DFT results

ThMnSi2 (space group Cmcm); DFT-r2SCAN; enthalpy of formation -0.63 eV atom⁻¹
SbSe3 (space group P21, No. 4); r2SCAN+rVV10; crystal density 5.18 g/cm³; energy above the lowest-energy combination of other phases 65 meV atom⁻¹; cohesive energy 2.84 eV atom⁻¹
Bi3O4 (space group Fm-3m, No. 225); r2SCAN+rVV10; magnetization M 0.00 μB per atom
As2TeSeS (space group P21/c, No. 14); DFT-HSE06; theoretical energy band gap 1.39 eV